First-principles data

## TaW$_{3}$Se$_{7}$Te in P3m1
SevenNet-0 (machine-learned potential) results
remark: doubtful: it includes the strain energy of another functional's geometry
E$_{f}$: -0.60 eV atom⁻¹

## barium manganese niobium oxide (Ba$_{2}$MnNbO$_{6}$) in Fm-3m, ferromagnetic
GGA-PBEsol results
E$_{f}$: -2.75 eV atom⁻¹

## copper tantalum fluoride (CuTaF$_{6}$) in P4$_{2}$/mcm
r2SCAN meta-GGA results
E$_{f}$: -2.88 eV atom⁻¹

## zirconium tungsten selenide (Zr$_{3}$WSe$_{6}$) in R-3
revTPSS results
remark: doubtful: it includes the strain energy of another functional's geometry
E$_{f}$: -1.07 eV atom⁻¹

## Pt-Ni compound PtNi$_{5}$ in P-62m
MS-B86bl results
remark: doubtful: it includes the strain energy of another functional's geometry
E$_{f}$: -0.01 eV atom⁻¹

## Ti-Cr compound Ti$_{8}$Cr in I4/mmm
r2SCAN meta-GGA results
remark: doubtful: it includes the strain energy of another functional's geometry
E$_{f}$: 0.15 eV atom⁻¹

## SnGeSi$_{8}$ in Imm2
GGA-PBEsol results
E$_{f}$: 0.06 eV atom⁻¹

## NaBe2Zn2P3 in R3m, R3m order with 50% unlike pairs
DFT-LDA results
remark: doubtful: it includes the strain energy of another functional's geometry
E$_{f}$: -0.24 eV atom⁻¹

## Hf4Si2GeZn in P-6m2
r2SCAN meta-GGA results
E$_{f}$: -0.37 eV atom⁻¹

## CoNi2Pd2 in I4/mmm
MACE-MPA-0 (machine-learned potential) results
E$_{f}$: -0.01 eV atom⁻¹

## strontium magnesium phosphide (SrMg$_{5}$P$_{4}$) in P-3m1
MACE-MPA-0 (machine-learned potential) results
E$_{f}$: -0.79 eV atom⁻¹

## C$_{10}$H$_{10}$I$_{2}$N$_{2}$Pd in C2/m
rVV10 results
remark: doubtful: the cell isn't fully relaxed
E$_{f}$: -0.15 eV atom⁻¹

## C$_{10}$H$_{10}$O$_{4}$S$_{2}$ in P-1
rVV10 results
E$_{f}$: -0.42 eV atom⁻¹

## copper magnesium gallium telluride (CuMg$_{2}$GaTe$_{4}$) in I-42m
GGA-PBEsol results
E$_{f}$: -0.49 eV atom⁻¹

## Fe-Co-Pt compound FeCo$_{2}$Pt$_{5}$ in Imma
GGA-PBEsol results
E$_{f}$: -0.11 eV atom⁻¹

## lithium germanide (Li$_{3}$Ge) in Fm-3m
DFT-LDA results
E$_{f}$: -0.37 eV atom⁻¹